Computed values

Task: estimate the r2SCAN+D3(BJ) result for a two-dimensional (2D) nanosheet of 1T-SnSSe (2 layers).
Answer: energy of cleavage 0.31 J/m²

Q: What does r2SCAN+D3(BJ) give for a two-dimensional (2D) nanosheet of ordered In0.5Ga0.5S (Cm, monoclinic) (2 layers)?
A: The energy of cleavage is 0.42 J/m².

Task: estimate the rVV10 result for a sheet of In2SeS (Imm2) (1 layer).
Answer: energy of cleavage 0.31 J/m²

Q: What does LDA give for a two-dimensional (2D) nanosheet of Ga3TeSeS (Cm, monoclinic) (2 layers)?
A: The energy of cleavage is 0.15 J/m².

Q: What does r2SCAN+D3(BJ) give for a two-dimensional (2D) nanosheet of CuV2F12 (P-1, triclinic) (2 layers)?
A: The energy of cleavage is 0.21 J/m².

Task: estimate the rVV10 result for a two-dimensional (2D) nanosheet of ZrPt4S5Se5 (Cm, monoclinic) (1 layer).
Answer: energy of cleavage 0.44 J/m²

Task: estimate the HSE06+D3 result for a sheet of HfZrS2Se2 (P21/m) (4 layers).
Answer: energy of cleavage 0.26 J/m²

Task: estimate the r2SCAN+D3(BJ) result for a two-dimensional (2D) nanosheet of WMoSSe3 (Pm, monoclinic) (2 layers).
Answer: energy of cleavage 0.47 J/m²

Q: What does r2SCAN+D3(BJ) give for a two-dimensional (2D) nanosheet of Mo2ReS5Te (Cm, monoclinic) (1 layer)?
A: The energy of cleavage is 0.45 J/m².

Task: estimate the r2SCAN+D3(BJ) result for a two-dimensional (2D) nanosheet of AsSeCl (C2/m, monoclinic) (1 layer).
Answer: energy of cleavage 0.27 J/m²

Task: estimate the rVV10 result for a two-dimensional (2D) nanosheet of 4H-CdBr2 (1 layer).
Answer: energy of cleavage 0.26 J/m²

Task: estimate the rVV10 result for a two-dimensional (2D) nanosheet of InSe2 (C2/m, monoclinic) (2 layers).
Answer: energy of cleavage 0.41 J/m²

Task: estimate the PET-OMat-S+D3(BJ) (machine-learned potential) result for a sheet of HfTeSe4 (C2/m) (3 layers).
Answer: energy of cleavage 0.39 J/m²

Q: What does r2SCAN+rVV10 give for a two-dimensional (2D) nanosheet of Cu2CrSe4 (I-42m, tetragonal) (2 layers)?
A: The energy of cleavage is 0.39 J/m².

Task: estimate the r2SCAN+rVV10 result for a two-dimensional (2D) nanosheet of Sn2Te3 (R-3m, rhombohedral) (1 layer) (remark: doubtful).
Answer: energy of cleavage 0.33 J/m²

Task: estimate the MACE-MPA-0+D3(BJ) (machine-learned potential) result for a two-dimensional (2D) nanosheet of ordered Sb2S1.5Te1.5 (P2/m, monoclinic) (1 layer).
Answer: energy of cleavage 0.44 J/m²

Q: What does rVV10 give for a sheet of PtPdSe4 (C2/m) (1 layer)?
A: The energy of cleavage is 0.59 J/m².

Task: estimate the PET-OMat-S+D3(BJ) (machine-learned potential) result for a two-dimensional (2D) nanosheet of WMoS2Te2 (Pm, monoclinic) (2 layers).
Answer: energy of cleavage 0.66 J/m²

Task: estimate the rVV10 result for a sheet of Hf3S2SeTe3 (P31m) (2 layers).
Answer: energy of cleavage 0.40 J/m²

Task: estimate the LDA result for a sheet of VOBr2 (Immm) (2 layers).
Answer: energy of cleavage 0.19 J/m²

Q: What does optPBE-vdW give for a sheet of ZrTi2SnSe8 (P2/m) (1 layer)?
A: The energy of cleavage is 0.34 J/m².

Q: What does PET-MAD-S 1.6+D3(BJ) (machine-learned potential) give for a sheet of CaO4Cl2 (Ccce) (1 layer)?
A: The energy of cleavage is 0.38 J/m².

Q: What does r2SCAN+D3(BJ) give for a two-dimensional (2D) nanosheet of HfSeHBr (R3m, rhombohedral) (2 layers)?
A: The energy of cleavage is 0.45 J/m².

Q: What does rVV10 give for a two-dimensional (2D) nanosheet of Zr2TiS3Se3 (Cm, monoclinic) (1 layer)?
A: The energy of cleavage is 0.38 J/m².